PaPb2LiS5 (Cmc21, No. 36) by r²SCAN+rVV10 -> sulfur 3p occupation number per atom 4.6, VBM-referenced center of mass of the occupied S 3p partial DOS -2.11 eV
ScZrRhIr (F-43m) by DFT (r2SCAN) -> intraband plasma frequency 5.41 eV, RMS Fermi velocity 5.64 ×10⁵ m/s, ρ·λ 9.91 ×10⁻¹⁶ Ω m²
C6H18Cl2N18O4Zn (P3, No. 143) by r²SCAN+rVV10 -> zinc electric field gradient (V_zz) 1.85 ×10²¹ V/m², EFG asymmetry (Zn) 0.00, modulus of the zinc nuclear quadrupole coupling e²Qq/h 5.47 MHz, Zn NQR frequency ν_NQR (highest line) 1.64 MHz
Ti3Zn2Sn (Cmmm) by DFT (r2SCAN) -> Ti-projected spin moment magnitude from a calculation with spin-orbit coupling 0.96 Bohr magnetons
GaTl2Br3 (Immm, No. 71) by r²SCAN+rVV10 -> convex hull distance ΔE_hull 106 meV atom⁻¹, cohesive energy per atom 2.79 eV atom⁻¹, ρ_calc 5.87 g cm⁻³, formation energy E_f calculated with spin–orbit coupling (SOC) -0.706 eV atom⁻¹
La3Au9Ga2 (Immm) by DFT (r2SCAN) -> Au–Ga nearest-neighbor distance 2.64 Å, shortest Au–Au distance 2.73 Å, La–Au nearest-neighbor distance 3.25 Å
Cu2Ca2Sr (P4/mbm, No. 127) by DFT (r2SCAN) -> width of the hyperbolic region 0.00 eV, mean ε2 over 800–2500 nm (interband only, no Drude term) 35
Mg5AgIn2 (Imm2) by DFT (r2SCAN) -> silver 4d occupation number per atom 9.9, Ag 4d-band center vs. E_F (occupied states) -5.25 eV, indium 5s occupation number per atom 1.6, In 5s-band center vs. E_F (occupied states) -5.75 eV, indium 5p occupation number per atom 3.3, In 5p-band center vs. E_F (occupied states) -2.96 eV